Simulation summary

L12-ordered NiPt3, (111)-oriented surface, slab: large / r²SCAN / r²SCAN ΔE_ads(F) 0.20 eV
stishovite (silicon dioxide) / r²SCAN / ε∞ (r2SCAN) 3.26 [observed: SiO2 (α-quartz, P3121): electronic permittivity 2.4]
BeInAl2AsSe4 [P1] / r²SCAN / modulus of elasticity in shear 29 GPa / tensile modulus 71 GPa
Mg5O4Te [Cmcm] / r²SCAN / magnetization M 0.00 μB/atom
La17ScZn17GeSi18 [Pmm2], element: Sc / r2SCAN, harmonic / single-axis r.m.s. atomic displacement √⟨u²⟩ of Sc at T = 298 K (r2SCAN meta-GGA) 0.121 angstrom
ZnO2 (zinc peroxide) [Pnnm] / r²SCAN / ΔHf -0.87 eV per atom [observed: ZnO2 (Pa-3): formation enthalpy -300 kJ/mol, or -1.04 eV/atom]
Ca2Pt [Fd-3m] / r2SCAN+rVV10 / cell volume per atom 31.6 Å^3/atom
ordered Hf2IrPdSnSb0.5As0.5 [R3m], (0001)-oriented surface / r²SCAN / γ_surf 1.74 J/m^2
AgAl3As2Te2 [P-4m2] / the study of doping limits (r2SCAN+rVV10, against HSE06's band edges) / E_CBM − E_pin for n-type doping 1.03 eV / EF − EV at the p-type doping limit -0.26 eV
Bi4AuMo2ReO16 [P1] / r²SCAN / calculated E_gap 1.07 eV
Cu3Sc2AlO6 [R-3c] / r2SCAN, without spin-orbit coupling, averaged at 300 K, over all directions / average hole effective mass 3.45 m_0
Ca2GaTaO6 [P21/c] / HSE / magnetization M 0.00 μB/atom
ScTi2Ni4Pd5 [P4/mmm] / r²SCAN / magnetization M 0.00 μB/atom
NaCd2GaTe4 [Pmn21] / r²SCAN / crystal density 4.92 g/cm³ / signed distance to the hull of all other phases (positive above) 16 meV atom⁻¹ / cohesive energy (E_coh) 2.52 eV per atom
Na2HfMoO6 [P21/c] / DD-r2SCANH with spin-orbit coupling / calculated E_gap 3.57 eV
YBiAl2O6 [Pmn21], Na interstitial / r2SCAN, against HSE06's band edges / EC − ED 0.85 eV / depth ΔE of the deepest defect level from the closer of Ec and Ev 0.85 eV